Calculated properties

According to r²SCAN+rVV10, a 6-layer WS₂ film with stacking AbA BcB CaC BcB CaC AbA, lettered from the bottom (site order: bottom to top, uppercase = anion) (remark: not checked against measurements) has a mean electrostatic potential at layer 5's atoms minus layer 4's (from the bottom) of -55.2 mV, an electron transfer upward from layer 4 to layer 5 of 1.72 ×10¹² cm⁻², a mean electrostatic potential at layer 6's atoms minus layer 5's (from the bottom) of -60.6 mV and an electron transfer upward from layer 5 to layer 6 of 1.70 ×10¹² cm⁻².
According to r²SCAN+rVV10, a 5-layer stack of MoSe2 in AbA BcB AbA BcB CaC stacking (sites lettered from the bottom, anions in capitals) (remark: not checked against measurements) has a mean electrostatic potential at layer 5's atoms minus layer 4's (from the bottom) of -55.7 mV and an electron transfer upward from layer 4 to layer 5 of 1.57 ×10¹² cm⁻².